Calculated properties

Compound; Space group; Case; Method; Remark; Defect formation enthalpy with the Fermi energy at midgap [eV]; Preferred defect charge q with the electron chemical potential at mid-gap [e]
cubic ordered ZnSe0.25S0.75; #215; antimony on the selenium site (Sb_Se), chemically ordered alloy, elemental reservoirs (Δμ_i = 0 for all species); r2SCAN with HSE06 band edges; not checked against measurements; 3.01; -1
4H-SiC; #186; barium on the carbon site (Ba_C), at the 2b position with 4 silicon neighbors averaging 1.88 Å away, atoms exchanged with the elements in their pure form; rev-vdW-DF2 with HSE06 band edges; "not converged with the cell's size; not checked against measurements"; 12.09; 2